According to r2SCAN and r2SCAN+rVV10, ZnInAlTe4 (zinc indium aluminum telluride) (space group I-4) has a wavenumber of the highest-lying longitudinal polar phonon of 327 cm⁻¹.
At the r2SCAN and r2SCAN+rVV10 level, Sn2SeS (space group Pmc21) shows a wavenumber of the highest-lying longitudinal polar phonon of 279 cm⁻¹.
At the DFT (r2SCAN) level, Sr2InNbO6 (strontium indium niobium oxide) (space group P2_1/c) shows a wavenumber of the highest-lying longitudinal polar phonon of 731 cm⁻¹.
At the DFT (r2SCAN) level, Ca3SeF3 (space group R-3) shows a wavenumber of the highest-lying longitudinal polar phonon of 407 cm⁻¹.